{"compound": "VCo5Ni6", "space_group": "Immm", "method": "r2SCAN with spin–orbit coupling", "magnetic anisotropy constant K [MJ/m³]": 0.35, "MCA energy [meV per magnetic atom]": 0.024, "μ₀H_a [T]": 0.85, "κ (magnetic hardness)": 0.64, "upper limit of the energy product [kJ/m³]": 211}